Calculated properties

## MgLaPtGe<sub>2</sub> [I-4m2], neutral Ge-site vacancy, 25-site supercell
r2SCAN+SOC results
electronic density of states near the Fermi level (within about 0.4 eV): 0.376 states/eV per atom

## W4Mo3C7 [P-6m2]
PBEsol results
electronic density of states near the Fermi level (within about 0.4 eV): 0.192 states/eV per atom
arithmetic mean of the Voigt and Reuss shear moduli: 283.6 GPa
VRH-averaged elastic modulus E: 685.9 GPa
second-order elastic constant C<sub>11</sub>: 708.8 GPa
second-order elastic constant C<sub>12</sub>: 227.2 GPa
second-order elastic constant C<sub>13</sub>: 184.1 GPa

## TaNb2Mo5 [I4/mmm], neutral Mo vacancy (next to 2 Mo, 4 Nb and 2 Ta), 32-atom cell
r2SCAN results
electronic density of states near the Fermi level (within about 0.4 eV): 0.661 states/eV per atom

## Fe<sub>6</sub>CoPt [Pmmm], Au atom occupying a Pt lattice site, 1/4 substitution
r2SCAN results
electronic density of states near the Fermi level (within about 0.4 eV): 0.522 states/eV per atom
near-E<sub>F</sub> spin polarization: -48.21 %
cell spin magnetic moment: 76.79 μB
maximum site-projected spin moment: 3.065 μB

## ordered ZrS<sub>0.5</sub>Se<sub>1.25</sub>Te<sub>0.25</sub> [P3m1]
GFN1-xTB (tight binding) results
electronic density of states near the Fermi level (within about 0.4 eV): 0.945 states/eV per atom

## Au<sub>3</sub>Ag [Pmm2]
SCAN+rVV10 results
electronic density of states near the Fermi level (within about 0.4 eV): 0.264 states/eV per atom

## Ba<sub>3</sub>In<sub>3</sub>Ga<sub>2</sub> [P6<sub>3</sub>/mmc], neutral interstitial N, 32-site supercell
optPBE-vdW results
electronic density of states near the Fermi level (within about 0.4 eV): 0.515 states/eV per atom

## Nb<sub>8</sub>MnReMo<sub>2</sub> [C2/m]
r2SCAN results
electronic density of states near the Fermi level (within about 0.4 eV): 0.645 states/eV per atom
enthalpy of mixing ΔH<sub>mix</sub> from the Cmmm end members Nb<sub>4</sub>ReMo and Nb<sub>4</sub>MnMo: 2.346 meV per atom

## Ti<sub>5</sub>Pt<sub>3</sub> [Cmmm], neutral Pt-site vacancy (next to 4 Pt and 8 Ti), 32-site supercell
r2SCAN results
electronic density of states near the Fermi level (within about 0.4 eV): 1.251 states/eV per atom

## Fe<sub>4</sub>AlSi<sub>3</sub> [P4/mmm], Sn atom occupying an Al lattice site, 1/4 substitution
HISS results
electronic density of states near the Fermi level (within about 0.4 eV): 0.120 states/eV per atom

## Ti<sub>2</sub>Ni<sub>3</sub>Si<sub>4</sub> [P-3m1], Zr atom occupying a Ti lattice site, 1/8 substitution
r2SCAN+SOC results
electronic density of states near the Fermi level (within about 0.4 eV): 0.387 states/eV per atom

## Rh<sub>2</sub>PdSb [I4/mmm]
HSEsol results
electronic density of states near the Fermi level (within about 0.4 eV): 0.640 states/eV per atom